First-principles data

We ran HSE06 on PbSSnTe [No. 10] (remark: doubtful: it includes the strain energy of another functional's geometry) and found that its relative energy E_rel (reference: R3m ordering) is 1.017 meV/atom. We ran SCAN on C2NbSi [No. 46] (remark: doubtful: it includes the strain energy of another functional's geometry) and found that its relative energy E_rel (reference: R3m ordering) is 47.76 meV/atom. We ran PET-MAD-S 1.6 (machine-learned potential) on GaInN2 [No. 46] and found that its relative energy E_rel (reference: R3m ordering) is -15.77 meV/atom. We ran PBE on Y3Sc4N7 [R-3m] (R-3m order with 14% unlike pairs) (remark: doubtful: it includes the strain energy of another functional's geometry) and found that its relative energy E_rel (reference: R3m ordering) is 1.448 meV/atom. We ran SCAN on AlGaP2 [No. 216] (remark: doubtful: it includes the strain energy of another functional's geometry) and found that its relative energy E_rel (reference: R3m ordering) is 0.022 meV/atom. We ran PBEsol on As3B3GaSb [No. 46] (Cm order with 42% unlike pairs) and found that its relative energy E_rel (reference: R3m ordering) is 11.31 meV/atom. When Al2PAs [F-43m] is calculated with r²SCAN (remark: doubtful: it includes the strain energy of another functional's geometry), the relative energy E_rel (reference: R3m ordering) is -0.006 meV/atom. When CdHgS2 [No. 46] is calculated with Stillinger-Weber (force field), the relative energy E_rel (reference: R3m ordering) is -0.010 meV/atom.